First-principles data

| Compound | System | Method | Remark | Segregation energy referenced to the identical defect in bulk CoSi2 (negative values favor segregation) [eV] |
|---|---|---|---|---|
| diffusion of the Co self-interstitial along the Σ11 (113)[1-10] symmetric tilt grain boundary in fluorite CoSi2 | - | r2SCAN | not checked against measurements | 0.22 |
| diffusion of the Co self-interstitial along the coincidence interface of Si-terminated CoSi2(111) with Ti(0001) | 7:12 interface supercell, azimuthal rotation 10.9°, misfit strain of -2.2% and -2.2% taken up by Ti | RPBE | the same calculation in r2SCAN missed its lab check; an idealized interface; the defect probably lies lower away from the interface; not relaxed in its magnetic state; the interface was relaxed in a higher electronic state | 0.00 |
| diffusion of the Si vacancy along the coincidence interface of Si-terminated CoSi2(111) with two sheets of graphene | graphene strained by 0.1% and 0.1% to fit a 3:7 surface-cell match at 10.9° rotation | rev-vdW-DF2 | the same calculation in r2SCAN missed its lab check; an idealized interface | -0.72 |